Calculated properties

compound  space group  method  result
CuAl6  Fmmm  r2SCAN  mean atomic volume 15.1 A^3/atom
Ba2In5Al3  P-4m2  r2SCAN  calculated Eg 0.00 eV
CaIrSn  P-62m  MACE-MPA-0 (machine-learned potential)  C44 42.62 GPa; VRH Poisson's ratio 0.323; longitudinal sound speed in the polycrystalline material 3.732 km s⁻¹; polycrystalline transverse sound velocity 1.907 km s⁻¹; θD^el 227.6 K
Pd2Rh2Ni  Cm  PBEsol+DMFT  max. long-lived d moment (PM state) 0.390 μ_B; highest instantaneous on-site magnetic moment of the d electrons 1.301 μ_B; quasi-particle mass in units of the bare band mass 1.558